compound & symmetry & system & theory & remark & result \\
\hline
an O vacancy in amorphous In-Ga-Sn oxide (In:Ga:Sn = 4:1:1) & - & mean over 3 sites with 1 In + 1 Ga + 1 Sn around the O site, Fermi level at the conduction band minimum, against ½O2 & DFT-HSE06 & a learned potential made the glass; not checked against measurements & defect formation energy, q = +2 1.95 eV \\
otherwise clean InN(10-10) & - & reaction Ga(CH3)2* → GaCH3* + CH3* (decomposition of an adsorbed fragment; the group's CH3 moves to a surface In atom that is three or more bonds from its site, and its Ga atom bonds to a surface N atom that is two bonds from its site) at two bonded surface atoms (In-H and N-Ga(CH3)2), 1.61 nm² cell & HSE06-D3(BJ)//r2SCAN+rVV10 & r2SCAN+rVV10 missed its lab check on barriers & forward activation energy 0.46 eV; reverse activation energy 0.44 eV \\
initially clean Al(100) surface with O at a coverage of 0.8 × 10¹⁴ cm⁻² & - & recoil ejection of O from the surface, kick along the outward normal to the O atom, which has 3 O-Al bonds to the surface and is outermost, 1.27 nm² cell at 0 K & r2SCAN molecular dynamics & this method missed its lab check on differences between elements' cohesive energies & threshold recoil energy 8.80 eV; threshold recoil energy normalized to the frozen-atom removal energy 1.18 \\
HF-adsorbed rutile SnO2(110) (surface density 4.7 HF nm⁻², no preadsorbed species) & - & 1.29 nm² cell & HSE06//r2SCAN+rVV10 & sensitive to the slab's thickness & valence band edge of the top half of the slab, referenced to the vacuum level -9.53 eV; lowest empty level of the top half of the slab, measured from vacuum -5.65 eV \\
an extra W atom in borosilicate glass with four B to 15 Si & - & charge +3, Fermi level at mid-gap, mean over cells' lowest sites & DD-PBE0 on r2SCAN geometries & not checked against measurements; the glass is a bond-switching model & E_sol vs. isolated W atom 0.75 eV \\
bare Ge(100), with buckled dimers (p(2×2)) & - & C atom (bonded to 3 H and N; one of 3 alike) of intact adsorbed NMe3, coverage 0.78 per nm² & HSE06 ΔSCF on r2SCAN+rVV10 geometries & not checked against measurements & core-level C 1s binding-energy shift (relative to C bonded to 3 H and N in gaseous NMe3) -0.34 eV \\
ordered Hf0.5Zr0.5O2 & Pc & defect pair of an aluminum-for-zirconium substitution and a lanthanum-for-zirconium substitution, polar orthorhombic phase, Hf and Zr in alternate (001) planes, charge -1, spin 1/2, about C1 symmetry, nucleus: La with 8 O at 2.31 to 2.90 Å, part of the defect, 4.48 Å from the atom with the most spin & r2SCAN on HSE06 geometries & this charge is never the stable one & integrated spin magnetization in the atom's Voronoi volume 0.018 electrons \\
the reaction HCOOH* → HCOO* + H* on Rh(111) precovered with 1.9 (MeCp) per nm² & - & 1.57 nm² cell & rev-vdW-DF2 & - & dTS(O-H), breaking bond 1.38 Å; transition-state imaginary-mode wavenumber with immobile slab atoms, sign dropped 928 cm⁻¹; q_ads(TS), net Bader charge -0.38 e; ΔE_ZPE‡ for the forward reaction -0.17 eV \\